Computed values

Zr7Mo16SiO64 (space group C2/m, #12) by HSE06 → calculated Eg 4.3 eV
ordered GaSb0.125As0.875 (space group F-43m, #216) by r2SCAN → mean atomic volume 23 Å^3/atom
LaYO2(O2) (space group Cm, #8) by PBE0 → Eg^PBE0 6.27 eV
Sb2F7 (space group P2_1/m, #11) by evGW0 → calculated Eg 7.8 eV
Mn3Fe (space group Immm) by r2SCAN → calculated Eg 0.0 eV
Mg2Si (space group Pnma), interstitial S by r2SCAN → volume change on inserting one S atom 20.8 Å^3, Δμ_tot of the cell upon incorporation of a single S atom 0.00 Bohr magnetons
Ni2Ta9S6 (space group P-62m, #189) by r2SCAN → magnetic moment 0.0 μB/atom
Li2V2Si5O13 (space group P-1, #2) by r2SCAN → maximum local moment m_max 2.29 Bohr magnetons, μ_0M_s 0.00 T, FM stabilisation energy against the most favourable competing order -24 meV per magnetic atom
La4P2I3 (space group P-3m1, #164) by r2SCAN+D4 → interlayer slip barrier per unit area 0.91 meV/Å^2, interlayer sliding barrier (at the harder gap if there are two) 0.91 meV/Å^2
(310) Zr4NbC4 surface (space group I4/m, #87) by r2SCAN → γ_surf 1.9 J/m²
V2MoRu (space group Fm-3m) by PBEsol → modulus of elasticity in shear 121 GPa, Young's modulus E 316 GPa
YMgCu4 (space group F-43m, #216) by r2SCAN → Ead of S using r²SCAN -3.25 eV
CuMg2InSe4 (space group I-42m, #121) by r2SCAN+rVV10 → theoretical density 4.49 g/cm^3, E_compound − E_competing phases 31 meV per atom, cohesive energy of the solid 3.63 eV atom⁻¹
Cd7Al8SnSb8Te8 (space group P1, #1) by r2SCAN → high-frequency dielectric constant ε∞ (r2SCAN) 9.72
(001) MgCuAs surface (space group P4/nmm, #129) by r2SCAN → Ead of H using r²SCAN 0.66 eV, ΔE_ads(CH3) at the r²SCAN level 1.04 eV, r2SCAN adsorption energy of H relative to that of CH3 -0.37 eV
InVCl3 (space group R-3, #148) by HSE06 → calculated smallest direct gap 2.73 eV, calculated energy gap including spin-orbit interaction 2.68 eV
BaSrLa8Si6O26 (space group P3) by r2SCAN → modulus of elasticity in shear 55 GPa, Young's modulus E 144 GPa
cubic perovskite strontium metasilicate, Ti_Si by r2SCAN, against HSE06's band edges → donor ionization energy 4.38 eV, acceptor charge transition level referenced to the VBM 4.05 eV, deepest defect level measured from the nearest band edge 0.66 eV
(221) Cr3Si-type Mo3Pt surface by r2SCAN → electron work function 4.3 eV
(001) CoRu surface (space group Pmma, #51) by r2SCAN → electron work function 4.8 eV
Cs8Cu16PdV7Se32 (space group P1) by r2SCAN+rVV10 (remark: the magnetic order is undecided) → maximum local moment m_max 0.21 Bohr magnetons, μ_0M_s 0.01 T
(20-23) η-MgZn2 surface (space group P6_3/mmc, #194) by r2SCAN → γ_surf 1.0 J/m²
Y17FeZr6O36 (space group P1) by r2SCAN → mean atomic volume 14 Å^3/atom
LaPd3Pt2 (space group P6/mmm) by r2SCAN → theoretical density 12.64 g/cm^3, cohesive energy of the solid 5.27 eV atom⁻¹, Fermi-level density of states 0.79 per eV per atom
ThGa2 (space group P6/mmm, #191) by r2SCAN+rVV10 → B0 104 GPa
(100) Ti4Zn2O surface (space group C2/m, #12) by PBEsol → γ_surf 1.9 J/m²
Cs2SnSb2S6 (space group P-3, #147) by r2SCAN → magnetic moment 0.0 μB/atom
ScSbS3 (space group R-3m, #166) by r2SCAN+D4 → mean atomic volume 23 Å^3/atom
(102) Ag2CdGeTe4 surface (space group I-4, #82) by r2SCAN+rVV10 (remark: a learned potential puts a cut that couldn't be used 0.06 J/m² lower) → semi-local DFT electron affinity (EA) 4.84 eV, semilocal IP 5.20 eV
PtVO4 (space group Cmmm) by HSE06 → maximum local moment m_max 0.82 Bohr magnetons, μ_0M_s 0.00 T, FM stabilisation energy against the most favourable competing order -11 meV per magnetic atom
Ba3SnO (space group Imma, #74) by HSE06 → magnetic moment 0.0 μB/atom
(110) SmIr3P surface (space group I4mm, #107) by r2SCAN → γ_surf 1.8 J/m²